When the reaction MoO2Cl2* + H* → MoO2Cl* + HCl* on Si-terminated tetragonal MoSi2(112) is calculated with RPBE//rev-vdW-DF2 (remark: a lower path, on which other bonds change too, may exist; only an estimate, as no saddle converged), the Ea relative to separately adsorbed reactants is 2.31 eV.

When MoOCl3* + Si* → MoOCl2* + SiCl* on Mo(110) is calculated with r2SCAN+rVV10//rev-vdW-DF2 (remark: the same calculation in rev-vdW-DF2 missed its lab check), the Ea relative to separately adsorbed reactants is 1.36 eV.